DFT results

We ran DD-PBE0 on HSE06 geometries on a Ru-on-Al substitution in α-alumina (R-3c, No. 167) (charge 0, spin 1/2, about C3 symmetry, nucleus: O with 4 Al at 1.84 to 1.98 Å, 3.84 Å from the atom with the most spin, mean of 3 alike) and found that its isotropic hyperfine parameter a for ¹⁷O is -1.19 MHz, its ¹⁷O dipolar hyperfine coupling T (A∥ = a_iso + 2T) is -0.39 MHz, its ¹⁷O nuclear quadrupole coupling e²Qq/h is 2.29 MHz and its integrated spin magnetization in the atom's Voronoi volume is 0.001 electrons.
When a C atom (bonded to 3 H and C) of intact adsorbed EtOH on amorphous Ta2O5 with a surface OH density of 4.7 nm⁻² (adsorbed at a surface density of 0.79 × 10¹⁴ per cm²) is calculated with r²SCAN+rVV10 (remark: one small patch, and a learned potential made the glass; the surface is metastable, as it has a lower form), the C-H bond distance is 1.09 angstrom, the C–C bond length is 1.51 angstrom and the vertical position with respect to the top non-H surface atom prior to adsorption is 0.7 angstrom.
We ran transition-state theory on RPBE//r²SCAN+rVV10 on the reaction GaCH3* → Ga* + CH3* (decomposition of an adsorbed fragment; the group's CH3 moves to a surface Ge atom that is three or more bonds from its site) bridging neighbouring atoms of two dimers in one row (Ge and Ge) on Ge(001)-(2×1) with no spectator adsorbates around the reaction site (in-plane supercell area 2.56 nm²) (remark: r2SCAN+rVV10 missed its lab check on barriers) and found that its log10(k/s⁻¹) at 300 °C is 5.7, its log10(k/s⁻¹) at 400 °C is 6.7 and its log10(k/s⁻¹) at 500 °C is 7.5.
We ran rev-vdW-DF2 on the surface reaction SiClOCH3* → SiOCH3* + Cl* over ZrSi2(021), Si-terminated, axes c < a < b and found that its Si-Cl bond length in the transition state (breaking bond) is 2.73 angstrom, its magnitude of the imaginary frequency at the transition state in the rigid-slab approximation is 126 cm⁻¹, its net Bader charge of the adsorbate at the transition state is -0.65 e and its ΔE_ZPE‡ for the forward reaction is -0.01 eV.